{"formula": "ordered AlP0.75As0.25", "sg": "Pm", "case": "neutral phosphorus vacancy defect (v_P) (site 1 of 3), 32-site supercell, all Δμ = 0 relative to the elemental phases", "xc": "PBEsol", "formation energy [eV]": 4.28}
{"formula": "La3Au4Sn4", "sg": "Immm", "xc": "PET-MAD-S 1.6 (machine-learned potential)", "K0 [GPa]": 72}
{"formula": "IrNiSi2", "sg": "Pmc21", "case": "(110) surface, 8.7 Å film", "xc": "PBE", "avg. NN distance rNN [Å]": 2.319, "slab thickness between the outermost nuclei [Å]": 7.143, "shortest interatomic distance d_min [Å]": 2.282}
{"formula": "ordered Hf0.2Zr0.8O2", "sg": "I4/m", "xc": "r2SCAN", "CBM effective mass [m0]": 0.87}
{"formula": "In2Ga2P3As", "sg": "R3m", "case": "(11-20)-oriented surface, 4.1 Å thick layer", "xc": "HSE06", "ionization energy [eV]": 5.88}
{"formula": "ordered InSe0.5S0.5", "sg": "Cm", "xc": "HSE06@PBE", "calculated minimum direct energy gap [eV]": 1.161}
{"formula": "ordered Ti0.5Zr0.5", "sg": "Pmmn", "case": "(100)-oriented surface, 9.2 Å thick layer", "xc": "PBEsol", "surface energy [J/m²]": 1.80}
{"formula": "rock-salt InN", "sg": "Fm-3m", "case": "(110) surface, 9.9 Å film", "xc": "MACE-MPA-0 (machine-learned potential)", "surface energy [J/m²]": 1.46}
{"formula": "Mg5AgAuZn5", "sg": "Pm", "xc": "PW91", "remark": "doubtful: it includes the strain energy of another functional's geometry", "mixing energy relative to Mg5Ag2Zn5 and Mg5Au2Zn5 in the Pm structure [meV/atom]": -4.969}
{"formula": "ordered AlSe0.75S0.25", "sg": "P3m1", "case": "substitutional silicon on the aluminum site (Si_Al) (site 2 of 4), 1-in-16 replacement", "xc": "r2SCAN+D3(BJ)-ATM", "remark": "doubtful", "net spin magnetization integrated over the cell [Bohr magnetons]": 0.111, "maximum atom-resolved spin moment [Bohr magnetons]": 0.004}
{"formula": "In4Ga2P3As3", "sg": "Cm", "xc": "r2SCAN", "unit-cell edge length a [Å]": 18.05, "b lattice parameter [Å]": 4.135, "c-axis lattice parameter [Å]": 8.296}
{"formula": "CuPt-ordered GaP0.5As0.5", "xc": "PBE0@PBE", "calculated minimum direct energy gap [eV]": 2.130, "experiment": "GaP0.5As0.5 (alloy, F-43m): smallest direct gap = 2.04 eV (polycrystal, 1e+17 carriers per cm³, 300 K, electroreflectance)"}
{"formula": "ScInN2", "sg": "P3m1", "case": "neutral Sc vacancy (site 2 of 3), 36-atom cell, from the pure elements", "xc": "MACE-MPA-0 (machine-learned potential)", "formation energy [eV]": 5.99}
{"formula": "TiNbInC", "sg": "P-6m2", "case": "(11-20)-oriented surface, 4.7 Å thick layer", "xc": "PBE", "surface energy [J/m²]": 2.08}
{"formula": "layered Li2MnO3", "sg": "C2/m", "case": "P substituting for O (site 2 of 2), 1 in 18", "xc": "r2SCAN", "net spin magnetization integrated over the cell [Bohr magnetons]": 1, "maximum atom-resolved spin moment [Bohr magnetons]": 2.525}
{"formula": "LaCe7", "sg": "Fm-3m", "xc": "PW91", "density of states within about 0.4 eV of the Fermi energy [states/eV per atom]": 2.628}